Simulation summary

* Bi₂GaSnTe₆ (space group P-3m1): r2SCAN+rVV10 formation energy -0.25 eV per atom
* ScTaO₃S (space group P-1): r2SCAN+rVV10 formation energy -2.94 eV per atom
* NiV₂O₅ (space group Amm2): r2SCAN+U formation energy -1.84 eV per atom
* CaMg₁₅Si₈ (space group Pm): DFT (r2SCAN) formation energy -0.16 eV per atom
* Ni₂Pd₂Au (space group P4/mmm): DFT (r2SCAN) formation energy -0.01 eV per atom
* Ru₂WO₆ (space group P2₁/c): r2SCAN+U formation energy -1.48 eV per atom
* GdCu₃O₃ (space group R-3c): DFT (r2SCAN) formation energy -1.54 eV per atom
* CsInSiO₄ (space group R3): r2SCANh formation energy -2.32 eV per atom
* Bi₄O₅S (space group P2₁): r2SCAN+rVV10 formation energy -1.15 eV per atom
* Cu₂FeSc₄AlO₁₀ (space group P-6m2): r2SCAN+U formation energy -2.98 eV per atom
* CaAgTe2 (space group P63/mmc): DFT (r2SCAN) formation energy -0.75 eV per atom
* NaFe₆P₄ (space group P-6m2): DFT (r2SCAN) formation energy -0.31 eV per atom
* FrWCl₇ (space group P1): DFT (r2SCAN) formation energy -1.26 eV per atom
* MoMnSb₂ (space group Cm): r2SCAN+rVV10 formation energy -0.06 eV per atom
* ScTiCo₂ (space group Fm-3m): DFT (r2SCAN) formation energy -0.34 eV per atom
* 2H-BaMnO₃ (space group P6₃/mmc): DFT (r2SCAN) formation energy -2.62 eV per atom
* Al4GeC2 (space group Pnma): DFT (r2SCAN) formation energy -0.10 eV per atom
* ThFe6Ni6 (space group P4/nmm): DFT (r2SCAN) formation energy -0.14 eV per atom
* Ge3MoO6 (space group R-3): r2SCAN+U formation energy -1.66 eV per atom
* Sc₂Ir₅Si₂B (space group P4/mbm): DFT (r2SCAN) formation energy -0.67 eV per atom
* CuCrTiO₄ (space group P2/m): r2SCAN+U formation energy -2.30 eV per atom
* V₄Ni₅ (space group I4/mmm): DFT (r2SCAN) formation energy -0.13 eV per atom
* CaSn(CO₃)₂ (space group P6₃/mmc): DFT (r2SCAN) formation energy -1.77 eV per atom
* BaSrCrRuO₆ (space group P6₃mc): DFT (r2SCAN) formation energy -2.39 eV per atom
* NiTeSe₅ (space group P2₁/m): r2SCAN+rVV10 formation energy -0.10 eV per atom
* Zn₂VO(PO₄)₂ (space group I4cm): r2SCAN+U formation energy -2.32 eV per atom
* Cu2Ni3S4 (space group P321), no spin: r2SCAN+rVV10 formation energy -0.29 eV per atom
* Pb₃S (space group P3): r2SCAN+rVV10 formation energy -0.29 eV per atom
* NiMoO3 (space group P-1): DFT (r2SCAN) formation energy -1.68 eV per atom
* SiO₂ (space group Ia-3d): r2SCAN0 formation energy -3.08 eV per atom; vs lab value: SiO2 (phase not stated): formation enthalpy = -910.9 kJ/mol (298 K)
* LaMnHfO5 (space group Pbam): r2SCAN+U formation energy -3.28 eV per atom
* Sr₃BiO₅ (space group Cc): DFT (r2SCAN) formation energy -2.42 eV per atom